{"compound": "polar orthorhombic (Pca21) Hf0.5Zr0.5O2 with Y on 12.5% of the cation sites and compensating vacancies on 3.12% of the O sites", "system": "(111) film at +2% biaxial strain, one quasi-random Hf14Zr14Y4O62 cell, uniform polarization reversal with oxygen crossing the cation planes, through Pbcm", "method": "r2SCAN+rVV10", "remark": "not checked against measurements; the polar phase is strongly distorted", "polarization switching barrier [meV per formula unit]": 186.0, "ΔE(reversed − initial), same dopant site occupancy [meV per formula unit]": 19.0, "P_s along c (ΔP/2) [μC/cm²]": 73.8, "spontaneous polarization in the film thickness direction [μC/cm²]": 41.7}
{"compound": "OH-terminated α-Al₂O₃(0001) with 15.3 bridging OH nm⁻²", "system": "band of the O-H stretch of hydrogen-bonded OH bonded to two Al (2 modes per cell) at the reacting site before the step O-H* + (O)2MoF4* → (O)3MoF3* + HF (earlier: MoF6 binds at O-H and loses F as HF, then the grafted group loses F as HF to another O-H), 1.4 nm² cell", "method": "DFT (PBEsol)", "remark": "such values missed their lab check in r2SCAN+rVV10", "harmonic band position averaged over modes with intensities as weights [cm⁻¹]": 3444}
{"compound": "gallium zinc oxide (amorphous, 1 Ga per 1 Zn)", "system": "O atom (bonded to 1 Ga and 2 Zn at 1.81 to 1.98 Å) (the higher in coupling of 2 such), defect-free, quenched sample 5", "method": "HSE06 on r2SCAN geometries", "remark": "such values missed their lab check; a learned potential made the glass", "C_Q(¹⁷O) [MHz]": 5.43}
{"compound": "freestanding (112)-oriented tetragonal Hf₀.₅Zr₀.₅O₂ (P42/nmc) thin film with a thickness of 8 cation layers", "system": "indexed on a 3.6 × 3.6 × 5.2 Å cell, Hf and Zr in alternate planes, with 1 HCl taken up on each face per 37 Å² cell", "method": "r2SCAN on r2SCAN+rVV10 geometries", "remark": "not checked against measurements; it may have no barrier to the lower form; only metastable", "surface energy σ (mean of both faces, relative to the crystal and free HCl at 0 K) [J/m^2]": 0.59, "energy above the monoclinic bulk (space group P21/c), with HCl referenced to the free molecule at 0 K [meV per cation]": 283.0}
{"compound": "Si", "space_group": "Fd-3m, No. 227", "system": "Cd on Si's site at the 90° Shockley partial, Burgers vector 1/6⟨112⟩, line along ⟨110⟩, glide plane (111), core structure: glide set, with the single-period reconstruction, one defect per 15.4 Å of line", "method": "r2SCAN meta-GGA", "remark": "this method missed its lab check", "segregation energy from the bulk (charge state -1) to the dislocation core (charge state 0), Fermi level at mid-gap, sign chosen so that positive means attraction [eV]": 1.29, "defect–dislocation binding energy for q = 0, positive for attraction [eV]": 1.38, "defect–dislocation binding energy for q = -1, positive for attraction [eV]": 1.07, "defect–dislocation binding energy for q = -2, positive for attraction [eV]": 0.99}
{"compound": "monoclinic O₂Zr", "system": "vanadium at the Zr position, in its lowest form at each charge", "method": "HSE06 hybrid DFT", "remark": "the supercell may bias an open shell's anisotropy; not checked against measurements", "strain derivative of the formation energy in charge state 0 under tensile biaxial strain in the (001) plane [meV/%]": 149, "∂E_form/∂ε for [100] uniaxial loading with free lateral relaxation, tensile strain positive, charge 0 [meV/%]": 28}
{"compound": "reaction SiCl₃OC(CH₃)(CHC(CH₃)(O))* → SiCl₂OC(CH₃)(CHC(CH₃)(O))* + Cl* on Sc/Si-terminated ScSi(010) (axes c < a < b)", "method": "RPBE//rev-vdW-DF2", "remark": "not checked against measurements; a lower, chelated state may have been missed", "reaction energy with each species adsorbed separately [eV]": -2.28}
{"compound": "RuTi", "space_group": "Pm-3m, No. 221", "system": "O trapped at a vacancy of Ru, O next to 1 Ru and 4 Ti", "method": "r2SCAN meta-GGA", "remark": "rough, from a coarse k-mesh", "defect relaxation volume [Å3]": -0.5}
{"compound": "gaseous Zr(MeCp)", "system": "name: (methylcyclopentadienyl)zirconium", "method": "G0W0@ωB97X-D3(BJ)//ωB97X-D3(BJ)", "remark": "not checked against measurements; a ground state's spin is unsure", "ionization energy of occupied level 13, counted from the highest, degenerate levels grouped [eV]": 16.6, "ionization energy of occupied level 14, counted from the highest, degenerate levels grouped [eV]": 17.5, "ionization energy of occupied level 15, counted from the highest, degenerate levels grouped [eV]": 17.9, "ionization energy of occupied level 16, counted from the highest, degenerate levels grouped [eV]": 21.2, "ionization energy of occupied level 17, counted from the highest, degenerate levels grouped [eV]": 22.2, "ionization energy of occupied level 18, counted from the highest, degenerate levels grouped [eV]": 23.7}
{"compound": "beta-Ga₂O₃", "system": "Fe_Ga-Li_Ga pair, charge 0, spin 5/2, on the Ga site with 4 O at a mean 1.84 Å and the Ga site with 6 O at a mean 2.00 Å, about C1 symmetry, nucleus: O with 2 Ga at 1.85 to 1.97 Å and 1 Fe at 1.93 Å, 1.93 Å from the atom with the most spin", "method": "r2SCAN on HSE06 geometries", "oxygen-17 quadrupole coupling constant (QCC) [MHz]": 5.26, "∫(ρ↑ − ρ↓) dV over the atom's Voronoi cell [electrons]": 0.100}
{"compound": "single Mo adatom at a type-A step edge (square microfacet) of Zr(0001)", "method": "transition-state theory on PBEsol", "remark": "the same calculation in r2SCAN+rVV10 missed its lab check on barriers; the prefactor is assumed, and may be tenfold off; only a scale, as the barrier is under 3 kT", "per-path rate constant for interlayer exchange down the step at 25 °C [s⁻¹]": 2.3e+11, "per-path rate constant for interlayer exchange down the step at 100 °C [s⁻¹]": 4e+11, "per-path rate constant for interlayer exchange down the step at 250 °C [s⁻¹]": 7.7e+11, "per-path rate constant for interlayer exchange down the step at 400 °C [s⁻¹]": 1.1e+12}
{"compound": "reaction Ru(cyclo[CH2CHCHCHCHCH])(PhEt)* → Ru(PhEt)* + cyclo[CH2CHCHCHCHCH]* on Ru(0001)", "system": "PhEt: ethylbenzene", "method": "harmonic transition-state theory on rev-vdW-DF2", "remark": "this method missed its lab check on barriers; only an estimate, as no saddle converged", "log10 k_b (s⁻¹ per site, unit coverages) at 300 °C": 3.1}